First-principles data

| Formula | Space group | Functional | Mean density of states in a window of roughly ±0.2 eV centred on E_F [states/eV per atom] |
|---|---|---|---|
| Mg2RhAl3 | R-3m, No. 166 | r2SCAN | 0.305 |